## fergusonite YNbO₄ (C2/c, monoclinic)
M06-SX results
calculated maximum bandgap in the neighbourhood of the Fermi energy: 5.860 eV
calculated energy gap between occupied and unoccupied states: 5.860 eV
observed: band gap 4.1 eV

## potassium bromide (KBr₂) (C2/m, monoclinic), (010) surface, 4.9 Å thick
hybrid DFT (HSE06) results
calculated energy gap: 3.52 eV

## IrPt3Ni3 (R-3), (0001) surface, 8.6 Å film
hybrid DFT (HSE06) results
remark: doubtful
work function φ: 4.85 eV

## Fe2Ru4MgGa (P4/mmm)
PBEsol+DMFT results
largest long-lived d-shell local moment in the paramagnetic state: 2.448 Bohr magnetons
largest instantaneous d-shell moment m_inst: 2.723 Bohr magnetons

## Y₄GaTeSe₂ (P2/m, monoclinic)
HISS results
DOS within ~0.4 eV of EF: 0.295 states/eV per atom

## silver aluminum telluride (AgAlTe₂) (I4̄2d, tetragonal), Pb_Ag, site fraction 1/8
TM results
remark: doubtful: it includes the strain energy of another functional's geometry
substitution energy: 1.67 eV

## intermetallic MnPdCo₃Ni₃ (Pm, monoclinic)
DFT (r2SCAN) results
density: 9.093 g cm⁻³
average nearest-neighbor distance ⟨dNN⟩: 2.457 Å
lattice parameter along the a axis: 4.970 Å
b lattice parameter: 4.136 Å
unit-cell parameter c: 5.044 Å
interaxial angle β in the conventional cell: 115.1 degrees

## calcium chromium oxide (CaCr₂O₆) (C2/m, monoclinic)
DFT (r2SCAN) results
lattice parameter along the a axis: 10.47 Å
b lattice parameter: 3.725 Å
unit-cell parameter c: 6.766 Å

## (100)-oriented intermetallic Ta₂Mo surface (C2/m, monoclinic), 4.0 Å thick
DFT (r2SCAN) results
specific surface energy: 3.10 J/m²

## hexagonal Ta₂N (P3̄1m, trigonal), F_N (site 1 of 2), site fraction 1/9
r2SCAN+SOC results
DOS within ~0.4 eV of EF: 0.412 states/eV per atom

## NbSeTe (R3m, rhombohedral)
rVV10 results
calculated energy gap: 0.00 eV

## lanthanum iron iridium phosphide (La₂FeIr₃P₄) (P4̄m2, tetragonal), Mn_Fe, site fraction 1/4
hybrid DFT (HSE06) results
remark: doubtful: the cell isn't fully relaxed
DOS within ~0.4 eV of EF: 0.309 states/eV per atom
spin polarization near EF: 4.79 %
cell spin magnetic moment: 13.11 Bohr magnetons
highest spin magnetic moment among all atomic sites: 4.026 Bohr magnetons

## chalcopyrite AgAlSe₂ (I4̄2d, tetragonal), P_Al, site fraction 1/8
hybrid DFT (HSE06) results
calculated maximum bandgap in the neighbourhood of the Fermi energy: 1.555 eV
calculated energy gap between occupied and unoccupied states: 1.555 eV
observed: undoped AgAlSe2 (chalcopyrite, I-42d): band gap 2.55 eV

## sphalerite ZnSe, C_Zn, site fraction 1/16
DFT (PBEsol) results
calculated maximum bandgap in the neighbourhood of the Fermi energy: 1.027 eV
calculated energy gap between occupied and unoccupied states: 1.027 eV
observed: undoped ZnSe (F-43m): band gap 2.8 eV (0 K)

## tetragonal perovskite SrHfO₃, Mg_Hf, site fraction 1/8
DFT (r2SCAN) results
substitution energy: 8.39 eV

## yttrium silver aluminum germanide (YAgAl₄Ge₂) (R3̄m, rhombohedral)
DFT-LDA results
DOS within ~0.4 eV of EF: 0.242 states/eV per atom

## intermetallic YSc₃Cu₄ (P4/mmm, tetragonal), Nb_Sc (site 3 of 3), site fraction 1/12
DFT (r2SCAN) results
remark: doubtful: the average over energy may be far from the value at the Fermi level itself, and can even change the other way
DOS within ~0.4 eV of EF: 0.718 states/eV per atom

## magnesium tin antimonide (MgSn₂Sb₂) (Cmc2₁, orthorhombic)
r2SCAN+SOC results
calculated energy gap: 0.00 eV

## Pb₂Ge₈SeS₃Te₆ (Cm, monoclinic)
DFT (r2SCAN) results
formation energy per atom: -0.16 eV per atom

## cobalt platinum silicide (CoPtSi) (F4̄3m, cubic)
MACE-MPA-0 (machine-learned potential) results
lowest zone-center optical phonon frequency (negative if imaginary): 206.7 cm⁻¹

## intermetallic Ag₅Al (P3̄m1, trigonal)
rev-vdW-DF2 results
remark: doubtful: it includes the strain energy of another functional's geometry
formation energy per atom: -0.02 eV per atom

## strontium copper selenide (SrCu₂Se₂) (P3̄m1, trigonal)
DFT (PBEsol) results
volume: 20.3 Å³/atom

## barium strontium zirconium oxide (BaSrZr₂O₆) (I4̄2m, tetragonal), (100) surface, 11.6 Å thick
DFT (PBEsol) results
electron affinity (EA): 2.37 eV

## intermetallic Nb₃Ru₄Ga (R3̄m, rhombohedral), Nb_Ga⁰, 32 atoms per supercell, pure elements as reference
r2SCAN+SOC results
energy of formation: 1.48 eV